Computed values

At the RPBE on rescaled PBEsol geometries level, the (243) facet of Pt [No. 225] (vicinal to (111), no surface reconstruction) (remark: not checked against measurements) shows an E_vac − E_F of 5.33 eV. Experiment gives Pt (fcc, Fm-3m) a work function of 5.5 eV (polycrystal). According to r2SCAN+rVV10, an antiparallel bilayer of GaSe-type AlS on GaS midway between AbbA BaaB and AbbA CbbC stacking (stacking notation starts at the bottom, capitals mark anions, common in-plane lattice imposed on the layers) (remark: not checked against measurements) has a ΔE relative to AbbA BaaB stacking of 13.60 meV per unit cell, a vdW gap d_vdW (atomic plane to atomic plane) of 3.335 Å and an electrostatic potential of the top vacuum region relative to the bottom one of 25.2 mV. At the r2SCAN meta-GGA level, C_O in YAG (Al5Y3O12) (remark: this charge state isn't settled) shows a nearest-neighbor C-O distance (charge state +6) of 1.25 Å and a C off-site displacement, q = +6 of 2.65 Å. At the DFT (PBEsol) level, Co [P63/mmc] (in shear on (10-10) along [-12-10], other stresses relaxed) shows an ε_⊥ (normal to the slip plane) at shear strain γ = 1.4% of 0.1 %, an ε_⊥ (normal to the slip plane) at shear strain γ = 3.5% of 0.2 %, an ε_⊥ (normal to the slip plane) at shear strain γ = 7% of 0.9 %, an ε_⊥ (normal to the slip plane) at shear strain γ = 10.5% of 1.8 %, an ε_⊥ (normal to the slip plane) at shear strain γ = 12.2% of 2.5 % and an ε_⊥ (normal to the slip plane) at shear strain γ = 14% of 3.3 %. According to B3LYP-D4/C-PCM, the Si-Si bond of Si(OH)2-Si on an edge of an H-terminated ten-atom silicon cluster (a (100) surface model), oxidized by H2O2 in the presence of HF in water (stepwise oxidation by 1 molar preassociated etchant with 3 added explicit waters) (remark: this method missed its lab check) has a Gibbs energy change at 25 °C on going from the structure at the foot of the ωB97M-V barrier to the one at its top of 77.0 kJ mol⁻¹. According to PBEsol on HSE06 geometries, a substitutional vanadium impurity in C [No. 227] (charge -1, spin 1, about Td symmetry, nucleus: V with 12 C at 1.82 to 2.57 Å, part of the defect and with the most spin) (remark: transition-metal guests' couplings missed their lab check; the orbital term is left out, and may be large) has a ⁵¹V anisotropic hyperfine coupling constant b (A_∥ = A_iso + 2b) of 0.00 MHz. According to optB88-vdW on rev-vdW-DF2 geometries, an ordered monolayer of the amine C4H11N (R-NH2 → RNH2*, R = butyl) on pristine Al(111) (Γ = 3.63 molecules nm⁻², 1/cell) (remark: not checked against measurements; a thicker slab binds a little more weakly) has a monolayer formation energy per molecule from the uncoated substrate and the vapor (negative values favorable) of -1.11 eV. At the PBEsol on r2SCAN geometries level, Zn on Zr's site in amorphous Ru50Zr50 (mean over sites) (remark: not checked against measurements; a learned potential made the glass; only 1 site gave a value; sites were chosen for an easy hop of the host's atom) shows a dopant–vacancy pair binding energy, adjacent Zr vacancy, positive if attractive of -0.03 eV and an E_m into a neighbouring V_Zr of 0.29 eV. According to HISS, self-trapped holes (a peroxide at charge +2) in amorphous Ga-Zn oxide (Ga:Zn = 1:1) (E_F at the conduction band minimum, pristine-film reference, on atoms within a few Å of an O site with states at the VBM (original first shell: 1 Ga at 1.85 Å, 2 Zn at 1.92 and 2.04 Å)) (remark: a learned potential made the glass; not checked against measurements, and a related check on crystals missed; one site in one model) has a formation energy in charge state +2 of 4.96 eV. According to r2SCAN+rVV10, a Pca2_1 HfO2 (110) slab in vacuum (8 cation layers) (peroxide-type oxygen adsorption on both sides, 1 O per side per 36 Å² cell, polar c-axis) (remark: not checked against measurements) has a separation of cation layers 1 and 2 (layer 1 outermost, mean of the two faces) of 1.435 Å, a separation of cation layers 2 and 3 (layer 1 outermost, mean of the two faces) of 2.114 Å, a separation of cation layers 3 and 4 (layer 1 outermost, mean of the two faces) of 1.548 Å and a separation of cation layers 4 and 5 (layer 1 outermost, mean of the two faces) of 2.060 Å. At the harmonic transition-state theory on RPBE//rev-vdW-DF2 level, the reaction MoCp(CO)2(NO)* + O* → Mo(CO)2(NO)* + cyclo[CH(O)CHCHCHCH]* on Mo(111) (remark: an adsorbate's ring lies on the surface, and has nearly left its metal; the path's real top is probably higher; only an estimate, as no saddle converged) shows a lg(k_f/s⁻¹) at 200 °C, site-normalised, unit coverages of -13.3, a lg(k_f/s⁻¹) at 300 °C, site-normalised, unit coverages of -8.9 and a lg(k_f/s⁻¹) at 400 °C, site-normalised, unit coverages of -5.8. At the r2SCAN+rVV10 level, the reaction Si-H* + ZnEt2 → Si-ZnEt* + C2H6 (ligand exchange on a hydrogen-ended surface) on 4H-SiC(0001), with one H on each top Si atom (lateral cell size 0.98 nm²) (remark: on the hexagonally stacked one of this polytype's two terraces) shows a slab HOMO energy vs. vacuum before reaction of -6.14 eV, an E_LUMO − E_vac of the slab before reaction of -3.30 eV and an outward dipole moment of the cell at the transition state relative to the unreacted surface of 0.13 e Å. According to DD-PBE0 on HSE06 geometries, the (S_Si–Se_Si) defect complex in c-Si (charge +1, spin 1/2, about C3v symmetry, nucleus: S with 3 Si at 2.29 Å, part of the defect, 2.29 Å from the atom with the most spin) (remark: probably depends on the cell's size; sensitive to the k-mesh) has a quadrupole coupling constant (QCC) eQV_zz/h for sulfur-33 of 29.6 MHz and a Voronoi spin population of the atom of 0.022 electrons. According to r2SCAN meta-GGA, an extra Si atom in amorphous TaN (relaxed from the largest voids, mean over sites) (remark: this method missed its lab check; a learned potential made the glass; the glass settled further at some sites; a lower path may be missing; an estimate, as the glass settled further at some sites; single hops understate the barrier to diffusion) has a dissolution energy at the saddle point of the lowest-barrier hop, relative to bulk Si of 2.34 eV. According to r2SCAN ΔSCF on r2SCAN+rVV10 geometries, a Si atom (in a molecule with no bond to the surface; bonded to N and 3 C) of intact adsorbed SiMe3(NMe2) on non-crystalline Si3N4 functionalized with NH2 at 4.3 groups/nm² and NH at 4.3 groups/nm² (θ = 0.86 nm⁻²) (remark: not checked against measurements; one small patch, and a learned potential made the glass; the surface is metastable, as it has a lower form) has a Si 2p3/2 binding energy shift with respect to Si bound to one N and 3 C in gaseous (dimethylamino)trimethylsilane of -0.60 eV, an initial-state Si 2p3/2 core-level shift vs. Si bonded to N and 3 C in gas-phase Me3SiNMe2 of 0.27 eV and a screening-induced part of the Si 2p3/2 core-level shift relative to the Si bonded to N and 3 C in free Me3SiNMe2 molecules of -0.87 eV. According to r2SCAN with a full core hole, an O atom (of a hydroxyl; neighbours Zn at 2.06 Å (which has 4 O), In at 2.23 Å (5 O), In at 2.42 Å (6 O); H at 0.978 Å; 0.98 Å from the defect) at interstitial H (charge +1; as a hydroxyl; nearest metals Zn at 2.5 Å, In at 2.7 Å, In at 2.8 Å, In at 3.2 Å and In at 3.2 Å) in amorphous In-Ga-Zn oxide (In:Ga:Zn = 2:1:1) (1 eV broadening, energy scale calibrated to ZnO's measured peak) (remark: such values missed their lab check; a learned potential made the glass) has an onset energy of the oxygen K-edge NEXAFS spectrum at the 0.25 Mb level of 533.24 eV, a centroid energy of the O K-edge absorption spectrum between 528 and 548 eV of 539.13 eV, an O K-edge XAS peak position (1st of 2 peaks) of 536.7 eV and a position of the 2nd of 2 oxygen K-edge absorption peaks of 544.7 eV. At the optB86b-vdW on r2SCAN geometries level, Os migration by the interstitial mechanism in MoSi2 [I4/mmm] (remark: not checked against measurements; may not be converged with the cell's size) shows a solution energy at the highest saddle point, relative to bulk Os of 8.16 eV. According to DD-r2SCAN, Ru_i in zinc-blende GaAs [No. 216] (net magnetization 1 μB (q = +1), 2 μB (q = 0)) (remark: such values missed their lab check) has a relaxation energy in charge state +1, from the equilibrium geometry of charge state 0 of 0.17 eV, a Huang–Rhys factor for lattice relaxation after the charge-state change 0 → +1, evaluated in charge state +1 of 13, an effective phonon energy at charge +1, +1/0 configuration coordinate of 13 meV, a relaxation energy in charge state 0, from the equilibrium geometry of charge state +1 of 0.17 eV, a Huang–Rhys factor for lattice relaxation after the charge-state change +1 → 0, evaluated in charge state 0 of 13 and an effective phonon energy at charge 0, +1/0 configuration coordinate of 12 meV. At the optB88-vdW on rev-vdW-DF2 geometries level, an ordered monolayer of the phosphonic acid C6H2F5O3P (R-PO(OH)2 → RPO3H* + H*, R = pentafluorophenyl, H* on a surface anion) on bare m-ZrO2(-111) surface (Γ = 2.25 molecules nm⁻², 1/cell) (remark: not checked against measurements; protons moved, so the layer isn't quite the equation's product) shows a monolayer formation energy per molecule from the uncoated substrate and the vapor (negative values favorable) of -3.92 eV. According to optB88-vdW on rev-vdW-DF2 geometries, an ordered monolayer of the alcohol C12H26O (R-OH → RO* + H*, R = dodecyl, H* on a surface anion) on bare RuO2(110) (3.4 molecules per nm², 2 per cell) (remark: this kind of calculation missed its lab check; r2SCAN+rVV10's magnetism here may be an artefact; such changes were mostly too negative; noisy by about 0.05 eV; without spin, though the layer may be magnetic) has a Φ_coated − Φ_uncoated of -0.66 eV. At the PBEsol ΔSCF on r2SCAN+rVV10 geometries level, a surface Ti atom (bonded to 8 Si, and to Cl of the adsorbate; level with the adsorbate-free surface's top heavy atom; one of 3 alike) beside reacted WCl5 (split into Cl4W (on Si and Ti) and Cl (on Ti)) on bare, unpassivated (001) surface of the C54 polymorph of TiSi2 (θ = 0.64 nm⁻²) (remark: its lab check passed, but had no case like this; the thin slab distorts; the surface is metastable, as it has a lower form; other products may be lower) shows a binding energy offset of the titanium 2p3/2 photoemission peak from the substrate's own peak of 0.57 eV. At the HSE06 on r2SCAN geometries level, an O atom (bonded to 2 In and 2 Ga; 2.55 Å from the defect) at an O vacancy holding one H (charge -1; as H on metal; the missing O was bonded to 2 In and 1 Ga; nearest metals Ga at 1.9 Å, In at 2.1 Å, In at 2.3 Å, In at 3.2 Å and Ga at 3.3 Å) in amorphous In-Ga oxide (In:Ga = 2:1) (remark: such values missed their lab check; a learned potential made the glass; metals trap two of the electrons, and in HSE06 such forms are almost never as stable as charge +1) shows an electric quadrupole coupling constant C_Q of the O-17 nucleus of -3.32 MHz. At the ωB97X-D3(BJ) level, gaseous W(C2H4)(CO)5⁻ (doublet, in loosely held pieces, anion of: pentacarbonyl(ethylene)tungsten) shows a shortest W–C interatomic distance of 1.949 Å. According to HISS, an O vacancy with added 2 H near the interface of amorphous Al2O3 on ZnO(11-20) (depth in a-Al2O3 = 0.5 Å, relative to interface 1) (remark: one site in one model; not checked against measurements) has an E_bind(2 H) referenced to free atoms, positive for binding, q = 0 for both initial and final states of 5.72 eV.